With DFT-r2SCAN, we obtain for an O vacancy near the interface of HfO2/SiO2 on Si0.75Ge0.25(001) strained to Si (0.7 Å into the amorphous SiO2 from interface 1, the upper (001) face of Si0.75Ge0.25 against SiO2, total charge 0, reaction: Si-Si + H2O → Si-OH + H-Si) (remark: one path at one site in one model; not checked against measurements) an energy of the initial state relative to the neutral site alone and H2O in the gas of -0.17 eV, an energy of the transition state relative to the neutral site alone and H2O in the gas of 0.52 eV and an energy of the final state relative to the neutral site alone and H2O in the gas of -1.66 eV. Calculations on O vacancy in the vicinity of the a-SiO2/a-Al2O3 interface (6.1 Å into the amorphous SiO2 from interface 1, total charge 0, reaction: among the atoms of Si-Si + H2O, a step that breaks O-H and forms Si-H) with DFT-HSE06 (remark: one path at one site in one model; may include a change elsewhere in the stack; the start is hardly a minimum; not checked against measurements) yield an energy of the initial state relative to the neutral site alone and H2O in the gas of -0.34 eV.